{"compound": "CaMgSbI", "space_group": "R-3m", "method": "r2SCAN+D3(BJ)-ATM+SOC", "mean atomic volume [Å3/atom]": 33.1}
{"compound": "VMnAl2", "space_group": "#216", "system": "(110)-oriented surface, 12.4 Å film", "method": "SevenNet-0 (machine-learned potential)", "surface formation energy [J m-2]": 1.60}